{"compound": "Mg₅Be₃B₁₂", "space_group": "R3̄m", "method": "PBE", "crystal density [g/cm³]": 2.52, "crystal binding energy relative to isolated atoms [eV per atom]": 4.73, "N(E_F) [per eV per atom]": 0.17}
{"compound": "LaPdH₃", "space_group": "P6̄m2", "method": "r2SCAN", "crystal density [g/cm³]": 5.89, "crystal binding energy relative to isolated atoms [eV per atom]": 3.51}
{"compound": "CaGe(BO₃)₂", "space_group": "P3̄1c", "method": "r2SCAN", "crystal density [g/cm³]": 3.81, "energy above the convex hull of competing phases [meV/atom]": 12, "crystal binding energy relative to isolated atoms [eV per atom]": 6.13}
{"compound": "Fe₄Br₇F₃", "space_group": "P1", "method": "r²SCAN+U+rVV10", "crystal density [g/cm³]": 4.19, "energy above the convex hull of competing phases [meV/atom]": 38}